Simulation summary

Formula, System, Functional, Remark, "ΔE_seg for the most stable segregation site, bulk Mo substitutional reference (negative = attractive) [eV]"
Pd at the Σ3 (110) twist grain boundary in bcc Mo, one solute atom per 0.84 nm², RPBE, the same calculation in r2SCAN missed its lab check, -0.42